First-principles data

compound; system; functional; remark; charge-state transition level (0/-1) referenced to the VBM [eV]; charge-state transition level (0/-1) under the CBM [eV]
4H-silicon carbide; S_{Si}, quasi-cubic (k) Si site, total magnetic moment 0 μB for q = 0 and 1 μB for q = -1, metastable configuration for q = 0; HISS; this method missed its lab check; 3.31; 0.37